crystal, symmetry, functional, result
Hf3Rh, No. 225, LDA, cell volume per atom 18 Å3/atom
ordered CuGaSe0.5Te1.5, No. 5, HSE06, calculated band gap 1.3 eV